Calculated properties

CdBeSe2 (space group I-42d), at 600 K
functional: r2SCAN
lattice thermal conductivity (a): 3.4 W/(m K)
lattice thermal conductivity (b): 3.4 W/(m K)
lattice thermal conductivity (c): 2.8 W/(m K)

Ag1 Al1 S4 Zn2 (space group I-42m, No. 121), conduction electrons
functional: r²SCAN + SOC
highest power factor over relaxation time (300 K): 1.9 ×10¹⁰ W/(m K² s)
highest power factor over relaxation time (600 K): 5.2 ×10¹⁰ W/(m K² s)
highest power factor over relaxation time (900 K): 9.3 ×10¹⁰ W/(m K² s)

As4 Hg1 Mg1 Sn2 (space group I-4, No. 82), holes
functional: HSE06 + SOC
Seebeck coefficient at 900 K (doping 1e+18 per cm³): -64 μV/K
Seebeck coefficient at 900 K (doping 1e+19 per cm³): 388 μV/K
Seebeck coefficient at 900 K (doping 1e+20 per cm³): 252 μV/K
Seebeck coefficient at 900 K (doping 1e+21 per cm³): 110 μV/K

Au1 Te2 Y1 (space group Ima2, No. 46)
functional: r²SCAN+rVV10 and r²SCAN
remark: signs depend on the cell's orientation
piezoelectric strain coefficient (d15): -1.9 pC/N
piezoelectric strain coefficient (d24): -0.5 pC/N
piezoelectric strain coefficient (d31): -5.0 pC/N
piezoelectric strain coefficient (d32): 1.6 pC/N
piezoelectric strain coefficient (d33): -0.5 pC/N

GdMoO4Cl (space group C2/m)
functional: r2SCAN
formation energy: -2.71 eV per atom

MnB (manganese monoboride) (space group Cmcm, No. 63), Mn 2p core level, reference: ferromagnetic MnP, in space group 62
functional: r2SCAN
binding energy from the Fermi level: 638.60 eV
binding energy shift: -0.10 eV
initial state part of the shift: -0.34 eV
screening part of the shift: 0.25 eV

Ba3 Bi2 O6 (space group P-1, No. 2)
functional: r2SCAN
calculated least direct gap: 3.40 eV
calculated band gap with spin-orbit coupling: 3.33 eV

Ag1 Cr4 Mg1 Se8 (space group F-43m, No. 216)
functional: r2SCAN
rms displacement along one axis at 0 K (Ag): 0.044 Å
rms displacement along one axis at 0 K (Mg): 0.058 Å
rms displacement along one axis at 0 K (Cr): 0.045 Å
rms displacement along one axis at 0 K (Se): 0.042 Å

Cu6 Ge1 Nb1 S8 (space group P6_3mc, No. 186), at 600 kelvin
functional: r2SCAN
remark: metallic, and in good metals electrons carry most of the heat; the lattice part leaves out scattering by electrons, so may be too high
lattice thermal conductivity: 2.2 W/(m K)
isotopically pure lattice thermal conductivity: 2.2 W/(m K)
lattice thermal conductivity in 100 nm grains: 1.4 W/(m K)
lattice thermal diffusivity: 1.0 mm²/s
isochoric heat capacity: 2.13 MJ/(m³ K)
heat capacity weighted anharmonic linewidth percent of frequency: 7.7

Ba1 F6 Sn2 (space group C2/c, No. 15)
functional: r2SCAN
static dielectric constant: 14.7

ordered CaSe0.2S0.8 (space group C2/m, No. 12)
functional: r2SCAN
highest phonon frequency: 338 cm-1
highest longitudinal phonon frequency at gamma: 338 cm-1
mean phonon frequency: 191 cm-1
Debye temperature of the mean phonon frequency: 366 K
widest phonon gap: 0 cm-1
zero point energy: 35.5 meV/atom

Ag1 Mn1 Se2 (space group R3m, No. 160)
functional: r2SCAN
highest phonon frequency: 237 cm-1
mean phonon frequency: 121 cm-1
Debye temperature of the mean phonon frequency: 233 K
widest phonon gap: 16 cm-1
zero point energy: 22.6 meV/atom
isochoric specific heat at 298 K: 0.300 J/(g K)

SrMg2N2 (space group P-3m1), electrons
functional: r²SCAN + SOC
Seebeck coefficient at 300 K (doping 1e+18 per cm³): -487 μV/K
Seebeck coefficient at 300 K (doping 1e+19 per cm³): -304 μV/K
Seebeck coefficient at 300 K (doping 1e+20 per cm³): -150 μV/K
Seebeck coefficient at 300 K (doping 1e+21 per cm³): -45 μV/K

Li1 O6 Sr3 Ta1 (space group R-3c, No. 167)
functional: r2SCAN
vibrational free energy (50 K): 52 meV/atom
vibrational free energy (100 K): 50 meV/atom
vibrational free energy (200 K): 37 meV/atom
vibrational free energy (298 K): 15 meV/atom
vibrational free energy (600 K): -90 meV/atom
vibrational free energy (1000 K): -287 meV/atom

O9 Sr3 W2 (space group R-3c, No. 167), conduction electrons
functional: r²SCAN + SOC
remark: The electrons are so heavy that they may hop rather than move in bands, which the calculation assumes
Seebeck coefficient at 900 K (doping 1e+18 per cm³): -824 μV/K
Seebeck coefficient at 900 K (doping 1e+19 per cm³): -626 μV/K
Seebeck coefficient at 900 K (doping 1e+20 per cm³): -427 μV/K
Seebeck coefficient at 900 K (doping 1e+21 per cm³): -228 μV/K

Bi2CoMnO6 (space group C2/c)
functional: r²SCAN+U
mean on site force constant (Bi): 176 N/m
mean on site force constant (Co): 162 N/m
mean on site force constant (Mn): 419 N/m
mean on site force constant (O): 163 N/m

Ba3NiTa2O9 (barium nickel tantalate) (space group P-3m1, No. 164)
functional: r²SCAN+U
highest phonon frequency: 823 cm-1
highest longitudinal phonon frequency at gamma: 814 cm-1
mean phonon frequency: 305 cm-1
Debye temperature of the mean phonon frequency: 586 K
widest phonon gap: 51 cm-1
zero point energy: 56.8 meV/atom

H4 Mn1 N2 O4 S1 (space group Pccn, No. 56)
functional: r2SCAN
rms displacement at 298 K (H, a): 0.218 Å
rms displacement at 298 K (H, b): 0.181 Å
rms displacement at 298 K (H, c): 0.234 Å
rms displacement at 298 K (S, a): 0.098 Å
rms displacement at 298 K (S, b): 0.091 Å
rms displacement at 298 K (S, c): 0.086 Å

BiInO3 (bismuth indate) (space group Pnma, No. 62)
functional: r2SCAN
mean linear thermal expansion (100 K): 3.8 ppm/K
mean linear thermal expansion (200 K): 6.5 ppm/K
mean linear thermal expansion (300 K): 7.7 ppm/K
mean linear thermal expansion (400 K): 8.3 ppm/K
mean linear thermal expansion (500 K): 8.6 ppm/K
mean linear thermal expansion (700 K): 8.9 ppm/K

stannite copper zinc germanium sulfide (space group I-42m, No. 121)
functional: r2SCAN
remark: signs depend on the cell's orientation
electrons' part of the Pockels coefficient (r41): 2.68 pm/V
electrons' part of the Pockels coefficient (r63): 2.98 pm/V

(UO2)2(C2O4)(OH)2·2H2O (space group P-1), electrons
functional: r²SCAN + SOC
remark: The electrons are so heavy that they may hop rather than move in bands, which the calculation assumes
Seebeck coefficient at 900 K (doping 1e+18 per cm³): -866 μV/K
Seebeck coefficient at 900 K (doping 1e+19 per cm³): -668 μV/K
Seebeck coefficient at 900 K (doping 1e+20 per cm³): -469 μV/K
Seebeck coefficient at 900 K (doping 1e+21 per cm³): -268 μV/K

Ba2 Bi2 S5 (space group C2/m, No. 12), at 300 kelvin
functional: r²SCAN+rVV10
lattice thermal conductivity: 1.2 W/(m K)
isotopically pure lattice thermal conductivity: 1.2 W/(m K)
lattice thermal conductivity in 100 nm grains: 0.97 W/(m K)
lattice thermal diffusivity: 0.89 mm²/s
isochoric heat capacity: 1.33 MJ/(m³ K)
heat capacity weighted anharmonic linewidth percent of frequency: 6.8

Na1 P1 Sn1 (space group P6_3mc, No. 186)
functional: r²SCAN and r²SCAN+rVV10
static dielectric constant: 13.3

O6 Sb1 Ti1 Y1 (space group P312, No. 149), at 300 kelvin
functional: r2SCAN
frequency below which heat is carried (50%): 72 cm-1
frequency below which heat is carried (90%): 183 cm-1

Ge2 K2 O7 Zr1 (space group C2/c, No. 15), holes
functional: r²SCAN + SOC
highest power factor over relaxation time (300 K): 9.4 ×10¹⁰ W/(m K² s)
highest power factor over relaxation time (600 K): 15 ×10¹⁰ W/(m K² s)
highest power factor over relaxation time (900 K): 16 ×10¹⁰ W/(m K² s)

Cu1 Ga1 S4 Sn1 (space group I-4, No. 82)
functional: r2SCAN
strongest Raman line: 301 cm-1
strongest Raman line percent of area: 49
strongest Raman line efficiency: 14000 ×10⁻⁹ per cm per sr
total Raman efficiency: 28000 ×10⁻⁹ per cm per sr
mean electronic permittivity: 7.21

Cl6 Cr1 Na3 (space group P-31c, No. 163), at 300 kelvin
functional: r²SCAN+U
median free path (heat carriers): 15 nm
median speed (heat carriers): 1.8 km/s
median lifetime (heat carriers): 6.8 ps

Mo2O3 (molybdenum(III) oxide) (space group R-3c, No. 167), at 300 kelvin
functional: r²SCAN+U
lattice thermal conductivity (a): 24 W/(m K)
lattice thermal conductivity (b): 24 W/(m K)
lattice thermal conductivity (c): 39 W/(m K)

Bi1 O4 Y1 (space group P2_1/c, No. 14)
functional: HSE06
electronic permittivity: 4.85
refractive index: 2.20
birefringence: 0.109
reflectance below the gap: 0.141
electronic polarisability: 10.8 Å³ per formula unit

Ir1 Se1 Sn1 (space group P2_1/c, No. 14), at 600 kelvin
functional: r2SCAN
cubic forces at classical thermal displacements percent of harmonic: 20
four phonon percent of heat carrying phonons scattering: 4
tunnelling percent of conductivity: 2

α-lithium nitridovanadate
functional: r2SCAN
band edge's slope at 300 K (conduction edge at a fixed lattice): -0.14 meV/K
band edge's zero point shift (conduction edge at a fixed lattice): -199 meV
band edge's shift at 300 K (conduction edge at a fixed lattice): -217 meV

ordered In0.5Al0.5Te (space group I4/mcm, No. 140)
functional: HSE06 + SOC
undoped conductivity over relaxation time (300 K): 0.045 ×10¹⁸ per Ω m s
undoped conductivity over relaxation time (600 K): 0.68 ×10¹⁸ per Ω m s
undoped conductivity over relaxation time (900 K): 2.1 ×10¹⁸ per Ω m s